Computed values

Task: estimate the r²SCAN result for ZnO (P63mc) with Al on 2.08% of the Zn sites (8.8×10²⁰ cm⁻³) (periodic array of neutral dopants, at the undoped r2SCAN lattice, no spin-orbit coupling) (remark: the same calculation in HSE06 missed its lab check).
Answer: E_F − E_V 2.283 eV, increase in the optical absorption threshold energy 1.167 eV, m*_e,opt 0.438 mₑ and unscreened free-carrier plasma energy 1.67 eV